Computed values

r²SCAN run on Pt9CuIn2 [#123], neutral vacancy on the platinum sublattice (V_{Pt}) (site 4 of 4), 24-atom simulation cell finished: reflectance at 589 nm = 66.55 %, refractive index at 589 nm = 2.839, extinction coefficient at 589 nm = 4.383, refractive index at 193 nm = 1.621, extinction coefficient at 193 nm = 1.730
GGA-PBEsol run on C15 ZrMo2, neutral vacancy on the zirconium sublattice (V_{Zr}), 24-atom simulation cell finished: reflectance at 589 nm = 65.47 %, refractive index at 589 nm = 3.891, extinction coefficient at 589 nm = 4.599, refractive index at 193 nm = 0.973, extinction coefficient at 193 nm = 2.755
GGA-PBEsol run on Hf6Ga2N [#164] finished: reflectance at 589 nm = 52.05 %, refractive index at 589 nm = 3.229, extinction coefficient at 589 nm = 3.008, refractive index at 193 nm = 1.734, extinction coefficient at 193 nm = 2.159
optPBE-vdW run on WCoPt2 [#63] finished: reflectance at 589 nm = 64.21 %, refractive index at 589 nm = 4.652, extinction coefficient at 589 nm = 4.478, refractive index at 193 nm = 1.323, extinction coefficient at 193 nm = 2.232
r²SCAN run on cadmium(II) oxide (CdO) [#223], neutral vacancy on the cadmium sublattice (V_{Cd}), 24-atom simulation cell finished: reflectance at 589 nm = 7.458 %, refractive index at 589 nm = 1.609, extinction coefficient at 589 nm = 0.385, refractive index at 193 nm = 1.684, extinction coefficient at 193 nm = 0.456
r²SCAN run on SnS2 [Pa-3] finished: reflectance at 589 nm = 42.18 %, refractive index at 589 nm = 3.632, extinction coefficient at 589 nm = 1.915, refractive index at 193 nm = 1.587, extinction coefficient at 193 nm = 2.459; vs experiment: SnS2 (P-3m1): refractive index = 2.85 (at 589 nm, middle principal value)
DFT-LDA run on Ag2CdSnS3Se [Cm] finished: reflectance at 589 nm = 24.84 %, refractive index at 589 nm = 2.748, extinction coefficient at 589 nm = 0.759, refractive index at 193 nm = 2.178, extinction coefficient at 193 nm = 1.855
GGA-PBEsol run on Au5Sn [#12] finished: reflectance at 589 nm = 74.08 %, extinction coefficient at 193 nm = 1.819
GGA-PBEsol run on NiCdF6 [#148], substitutional zinc impurity at the cadmium site (Zn_{Cd}), 1 out of 4 (remark: doubtful: two programs disagree under PBEsol) finished: reflectance at 589 nm = 24.08 %, refractive index at 589 nm = 2.424, extinction coefficient at 589 nm = 1.024
r²SCAN run on TiCoSi [#189], substitutional magnesium impurity at the titanium site (Mg_{Ti}), 11.1% Mg substitution finished: reflectance at 589 nm = 54.94 %, refractive index at 589 nm = 3.547, extinction coefficient at 589 nm = 3.288, refractive index at 193 nm = 1.945, extinction coefficient at 193 nm = 1.987
r²SCAN run on ordered Zr2.5Ti0.5O4 [#65] finished: reflectance at 589 nm = 63.16 %, refractive index at 589 nm = 2.135, extinction coefficient at 589 nm = 3.654, refractive index at 193 nm = 2.096, extinction coefficient at 193 nm = 0.437
r²SCAN run on Th3As4 [#220], substitutional tin impurity at the arsenic site (Sn_{As}), 1 out of 16 finished: reflectance at 589 nm = 42.69 %, refractive index at 193 nm = 1.703, extinction coefficient at 193 nm = 2.611